Computed values

[PBE] WTaC2 (#123): formation energy = -0.2 eV per atom
[PET-OMat-S (machine-learned potential)] H4NBr (#215): formation energy = -0.6 eV per atom; vs experimental value: H4NBr (solid, Pm-3m): formation enthalpy = -270.8 kJ/mol (298 K)
[BLYP] NiCoVSi3 (#160) (remark: doubtful: it includes the strain energy of another functional's geometry): formation energy = -0.3 eV per atom
[SevenNet-0 (machine-learned potential)] ScAgGe2O6 (#148): formation energy = -1.8 eV per atom
[PBE] rock-salt NbC: formation energy = -0.6 eV per atom; vs experimental value: formation enthalpy = -33.2 kcal/mol (298 K)
[PBE] Ca3TiCBi2 (#187): formation energy = -0.3 eV per atom
[PET-OMat-S (machine-learned potential)] PdSb2 (#15): formation energy = -0.2 eV per atom
[SevenNet-0 (machine-learned potential)] GaSbO4 (#152): formation energy = -1.4 eV per atom